Calculated properties

Compound & System & Method & Remark & Result \\
\hline
thermal ALD of MoSi2 on Mo/Si-terminated tetragonal MoSi2(110) from MoO2Cl2, then SiH4 & doses: 10 Pa for 2 s then 100 Pa for 10 s, with 5 s purges & a mean-field microkinetic model on optB88-vdW//rev-vdW-DF2 (worse than guessing on published processes) & this model missed its lab check; some by-products' volatility is assumed; no growth of MoSi2, with solid SiO2 favoured; that may be false, as this functional puts deposition too far uphill & net Mo GPC at 100 °C 0.00 atoms/nm²; net Si GPC at 100 °C 0.00 atoms/nm²; net Mo GPC at 300 °C 0.00 atoms/nm²; net Si GPC at 300 °C 0.00 atoms/nm²; net Mo GPC at 400 °C 0.00 atoms/nm²; net Si GPC at 400 °C 0.00 atoms/nm² \\
AB-type thermal ALD process for Mo on Mo(111) (A = Mo((CH3)3CN)2(N(CH3)2)2, B = HCOOH) & doses: 10 Pa for 2 s then 100 Pa for 10 s, with 5 s purges & a mean-field microkinetic model on r2SCAN+rVV10//rev-vdW-DF2 (worse than guessing on published processes) & this model missed its lab check; the model has no sink for the precursor's carbon, so any that stays limits growth; saturation is unsure, as dense layers rebuild the surface; no growth of Mo, with solid MoO2 favoured; that may be false, as this functional puts deposition too far uphill & net Mo GPC at 200 °C 0.014 atoms/nm² \\